GGA-PBE predicts that ordered HfSn₀.₅Si₀.₂₅Ge₀.₂₅O₄ (P-4m2) (remark: doubtful: the cell and its end members may not have kept one structure) has an energy of mixing from Hf2SnSiO8 and Hf2SnGeO8 in the I-4m2 structure of 1.053 meV/atom.